Calculations on MgHgSnPbP₄ (space group I-4, no. 82) with MS2 (remark: doubtful: it includes the strain energy of another functional's geometry) yield a formation energy from the elements of -0.08 eV atom⁻¹.